First-principles data

According to DFT-HSE06, Ga₂BiSbO₈ [Immm, orthorhombic] has a conduction-band effective mass of 0.20 m₀. At the DFT-PBEsol level, Rb₄H₄TeS₃ [Cm, monoclinic] shows a conduction-band effective mass of 0.38 m₀. At the DFT-r2SCAN level, As4O7 [P-1] shows a conduction-band effective mass of 1.38 m₀. According to DFT-r2SCAN, Ba₃Ca₄O₇ [Immm, orthorhombic] has a conduction-band effective mass of 0.72 m₀.